{"formula": "In5N2PAs2", "sg": "R3m", "case": "(11-20) surface, 7.9 Å film", "xc": "r²SCAN+SOC", "remark": "doubtful: it includes the strain energy of another functional's geometry", "surface energy per unit area [J/m2]": 0.4}
{"formula": "WMoSeTe3", "sg": "P-6m2", "xc": "HSEsol", "calculated maximum gap around the Fermi energy [eV]": 0.815, "calculated HOMO-LUMO gap [eV]": 0.815}
{"formula": "Y5Hf3N8", "sg": "R-3m", "case": "neutral N vacancy (next to 3 Hf and 3 Y), 32-atom cell, from the pure elements", "xc": "TM", "remark": "doubtful: it includes the strain energy of another functional's geometry", "energy of formation [eV]": 4.2}
{"formula": "Ti6Ru5Ir", "sg": "Immm", "case": "(001) facet, 12.9 Å slab", "xc": "r²SCAN", "calculated VBM–CBM gap [eV]": 0.0}
{"formula": "Sc3Ru2Pt", "sg": "P4/mmm", "case": "(110) facet, 9.1 Å slab", "xc": "r²SCAN", "workfunction [eV]": 4.1}
{"formula": "ScBr2I", "sg": "C2/m", "case": "Zr substituting for Sc, 1 in 8", "xc": "r²SCAN", "remark": "doubtful: it includes the strain energy of another functional's geometry", "substitutional energy [eV]": 1.7}
{"formula": "Ti2Pt", "sg": "I4/mmm", "case": "(100) surface, 6.3 Å film", "xc": "MS-PBEl", "remark": "doubtful: it includes the strain energy of another functional's geometry", "surface energy per unit area [J/m2]": 2.3}
{"formula": "Mn2Ni10AlGa3", "sg": "Amm2", "xc": "GGA-PBEsol", "density of states N(E) averaged over approximately EF ± 0.4 eV [states/eV per atom]": 0.778, "spin polarisation near the Fermi level [%]": 8.89, "highest spin moment of any atom [μB]": 3.289, "formation energy referenced to the I4/mmm phases of MnNi5Ga2 and MnNi5Al2 [meV atom⁻¹]": -2.398}
{"formula": "Fe2Co3Pd", "sg": "P3m1", "xc": "GGA-PBEsol", "lattice parameter a [Å]": 2.543, "c-axis length [Å]": 12.33}
{"formula": "CaAuAl", "sg": "Pnma", "case": "neutral Al-on-Ca antisite, 24-atom cell, from the pure elements", "xc": "GGA-PBEsol", "energy of formation [eV]": 1.5}
{"formula": "Ca3Pd4Al4", "sg": "I-42m", "case": "neutral vacant Pd site, 33-atom simulation cell", "xc": "GGA-PBEsol", "density of states N(E) averaged over approximately EF ± 0.4 eV [states/eV per atom]": 0.466}
{"formula": "Mg2Si", "sg": "P-62m", "case": "(10-10) facet, 6.1 Å slab", "xc": "r²SCAN", "workfunction [eV]": 4.0}
{"formula": "4Hb-TaS2", "sg": "P63/mmc", "case": "vanadium incorporated on the Ta sublattice (site 1 of 2), 1 out of 12", "xc": "r²SCAN", "remark": "doubtful: the cells may be in different spin or electronic states, so their differences needn't come from the stated change", "density of states N(E) averaged over approximately EF ± 0.4 eV [states/eV per atom]": 0.460, "spin polarisation near the Fermi level [%]": -2.10, "net spin magnetisation per cell [μB]": 4.312}
{"formula": "HfSe3", "sg": "P21/m", "case": "C substituting for Se (site 1 of 3), 1 in 24", "xc": "rVV10", "substitutional energy [eV]": 3.4}
{"formula": "Ca2AsH", "sg": "Cmcm", "case": "neutral vacant As site, 32-atom simulation cell", "xc": "r²SCAN", "calculated maximum gap around the Fermi energy [eV]": 0.382, "calculated HOMO-LUMO gap [eV]": 0.222}
{"formula": "Cs3CdBr5", "sg": "I4/mcm", "case": "Ga incorporated on the Cd sublattice, 1 out of 4", "xc": "TM", "net spin magnetisation per cell [μB]": 1, "highest spin moment of any atom [μB]": 0.326}
{"formula": "HfNb2C3", "sg": "P-3m1", "case": "Ta incorporated on the Nb sublattice, 1 out of 8", "xc": "PET-OMat-S (machine-learned potential)", "substitutional energy [eV]": -0.3}
{"formula": "Au5Cu4Ge", "sg": "P4/mmm", "case": "(101) facet, 6.1 Å slab", "xc": "r²SCAN", "workfunction [eV]": 4.6}
{"formula": "Fe2PtPdSi2", "sg": "P4mm", "case": "Zn substituting for Fe, 1 in 8", "xc": "r²SCAN", "substitutional energy [eV]": 0.7}
{"formula": "YSeF", "sg": "P63/mmc", "case": "(11-20) surface, 7.9 Å film", "xc": "r²SCAN+SOC", "IP [eV]": 5.7}
{"formula": "Heusler ScCu2Ga", "sg": "Fm-3m", "case": "W incorporated on the Sc sublattice, 1 out of 8", "xc": "rev-vdW-DF2", "remark": "doubtful: it includes the strain energy of another functional's geometry", "substitutional energy [eV]": 3.0}
{"formula": "WMoO6", "sg": "Pm", "case": "sheet, 2 layers", "xc": "rev-vdW-DF2", "cleaving energy [J/m2]": 0.3}
{"formula": "InGaPAs", "sg": "P-4m2", "case": "neutral P-on-As antisite, 32-atom cell", "xc": "HSE06", "calculated maximum gap around the Fermi energy [eV]": 1.204, "calculated HOMO-LUMO gap [eV]": 1.204}
{"formula": "ZrTa2NbN4", "sg": "P-6m2", "case": "(11-20) facet, 7.5 Å slab", "xc": "HSE06", "calculated VBM–CBM gap [eV]": 0.0}